First-principles data

- C6H20N2O9Pt [P-1, No. 2]: r2SCAN+rVV10 electron effective mass m* 38.00 m_e
- La5RuAg [C2/c], 99Ru Mössbauer spectrum: DFT (r2SCAN) isomer shift at Ru nuclei with respect to a metallic Ru absorber 0.19 mm/s, Ru quadrupole coupling constant -1.10 mm/s, electric field gradient (EFG) Vzz at ruthenium nuclei -14.2 ×10²¹ V/m², asymmetry parameter of the electric field gradient at Ru 0.79
- Ir2K3O6 [R-3, No. 148]: DFT (r2SCAN) VB effective density of states at 300 K 4.8e+20 cm⁻³, energy separation to the next valence band of the same spin 0.00 eV, energy offset to the valence-band maximum of the other spin channel 0.03 eV
- CdCu2Sc3 [P4/mmm, No. 123]: DFT (r2SCAN) atomic volume 18.6 Å³ per atom
- Sn4RhNi3Sr2 [P-4m2, No. 115]: DFT (r2SCAN) imaginary part of the interband dielectric function at 3 eV 7.2, imaginary part of the interband dielectric function at 5 eV 5.9
- InZr4C2Sb [P-6m2, No. 187]: DFT (r2SCAN) formation energy from the elements -0.86 eV/atom
- PrSbO4 [P21/c, No. 14]: DFT (r2SCAN) atomic volume 13.5 Å³ per atom
- Y2Cu2Al [Immm]: DFT (r2SCAN) formation energy from the elements -0.38 eV/atom
- Cu3Fe2Se6O18 [P21/c, No. 14]: r2SCAN+U mean atoms-in-molecules (AIM) basin volume for Cu 10.1 Å³, mean atoms-in-molecules (AIM) basin volume for Fe 7.7 Å³, mean atoms-in-molecules (AIM) basin volume for Se 15.6 Å³, mean atoms-in-molecules (AIM) basin volume for O 13.9 Å³
- AuCsI2Br2 [P21/c, No. 14]: r2SCAN+rVV10 magnitude of CQ(I) 1420 MHz, highest nuclear quadrupole resonance frequency of iodine 424 MHz, electric field gradient (EFG) Vzz at bromine nuclei 57.7 ×10²¹ V/m², asymmetry parameter of the electric field gradient at Br 0.12, magnitude of CQ(Br) 431 MHz, highest nuclear quadrupole resonance frequency of bromine 216 MHz
- HfTl2I2Cl4 [C2/m, No. 12]: r2SCAN+rVV10 NN Hf–Cl separation 2.43 Å, NN Hf–I separation 2.87 Å, NN Tl–Cl separation 3.34 Å
- In3Ir2La3 [P-62m, No. 189]: DFT (r2SCAN) shear modulus 23.5 GPa, Young's modulus 64.0 GPa, Poisson's ratio 0.36, mass per unit volume 9.24 g/cc, bulk modulus of elasticity 75.5 GPa, universal anisotropic index 0.68
- Fe2Cr3O12 [Pbcn]: r2SCAN+U NN Cr–O separation 1.63 Å, NN Fe–O separation 1.96 Å
- In4Ni4Ba3 [I-43m, No. 217]: DFT (r2SCAN) imaginary part of the interband dielectric function at 3 eV 8.9, imaginary part of the interband dielectric function at 5 eV 5.3
- HgFrBr2Cl [P4/mmm, No. 123]: r2SCAN+rVV10 density of states at the Fermi level with spin-orbit coupling 0.09 per eV per atom
- Pt4AuSe8 [F-43m]: DFT (r2SCAN) plasma frequency ωp 2.37 eV, root-mean-square Fermi velocity 3.29 ×10⁵ m/s, ρ0 × λ 31.8 ×10⁻¹⁶ Ω m²
- W3Al2Si4 [C2]: DFT (r2SCAN) electric field gradient (EFG) Vzz at aluminum nuclei -1.57 ×10²¹ V/m², asymmetry parameter of the electric field gradient at Al 0.42, magnitude of CQ(Al) 5.58 MHz, highest nuclear quadrupole resonance frequency of aluminum 1.62 MHz
- NpCoSr2O6 [P21/c, No. 14]: r2SCAN+U formation energy from the elements -2.86 eV/atom
- NpCdTlCl6 [P-31c, No. 163]: r2SCAN+rVV10 μ0M 0.17 T
- Sn2ScCsF8 [P-1, No. 2]: r2SCAN with spin–orbit coupling SOC-induced valence-band spin splitting 0.00 meV, valence-band spin-splitting constant 0.00 eV Å, CB spin splitting 0.00 meV, linear spin-splitting coefficient of the conduction band 0.00 eV Å
- Ba8IrPdPt2 [Cmmm]: DFT (r2SCAN) ρλ along the worst axis 62.2 ×10⁻¹⁶ Ω m²
- ZnAu2Ag2Cu [Pmc21, No. 26]: DFT (r2SCAN) ρλ along the worst axis 14.6 ×10⁻¹⁶ Ω m²
- PuSr2K3O6 [C2/m, No. 12]: r2SCAN+U onset of opposite-spin states below the top of the valence band 0.80 eV, E_CBM(opposite spin) − E_CBM 0.41 eV
- Ni15MnV4 [P4/mmm, No. 123]: r2SCAN with spin–orbit coupling spin magnetization 0.40 T
- TiAl2I6Br2 [C2/m, No. 12]: r2SCAN+U+rVV10 calculated E_gap 2.38 eV
- LaBi2 [Cmmm]: r2SCAN+rVV10 reflectance at 450 nm 56 %, reflectance at 550 nm 57 %, reflectance at 633 nm 55 %, reflectance at 650 nm 55 %
- ordered GaSb0.25As0.75 [P-43m, No. 215]: r2SCAN+rVV10 electron effective mass m* 0.05 m_e
- RhLi5O4 [P2/m, No. 10]: DFT (r2SCAN) electron effective mass m* 4.20 m_e
- Fe2Ba2OSe2F2 [I4/mmm, No. 139]: DFT (r2SCAN) mean atomic spin moment of iron including its induced spin density 4 μ_B
- Pu3BiNa4S8 [R-3m, No. 166]: DFT (r2SCAN) energy separation to the next valence band of the same spin 0.00 eV, energy offset to the valence-band maximum of the other spin channel 1.30 eV
- FrCrMo2O8 [P-3m1]: r2SCAN+U shifted to the HSE06 gap n(0) 1.86, high-frequency dielectric constant 3.48, real refractive index (589 nm) 1.91, static electronic birefringence 0.009, Δn(589 nm) 0.017, Abbe number (νd) 26
- AuPdLa [Cmcm, No. 63]: DFT (r2SCAN) minimum Pd–Pd interatomic distance 2.71 Å, NN Pd–Au separation 2.79 Å, NN La–Pd separation 3.01 Å